First-principles data

HSE06 hybrid DFT run on YAP (YAlO3), substitutional lead on the yttrium site, 1 in 8 (remark: doubtful: it includes the strain energy of another functional's geometry) finished: substitutional energy = 8.45 eV
PBEsol+DMFT run on Zr2PdBi3 [P-4m2] finished: largest long-lived d-shell local moment in the paramagnetic state = 0.019 μ_B, largest instantaneous d-electron local moment = 0.731 μ_B, quasiparticle mass renormalisation = 1.006
MACE-MPA-0 (machine-learned potential) run on Sc4CdZnO8 [F-43m], neutral O vacancy (next to 1 Cd and 3 Sc), 28-atom cell, from the pure elements finished: formation energy E_f = 5.25 eV
r2SCAN meta-GGA run on Sc2TiO5 [Cmcm] finished: directionally averaged hole effective mass (harmonic mean) = 1.423 mₑ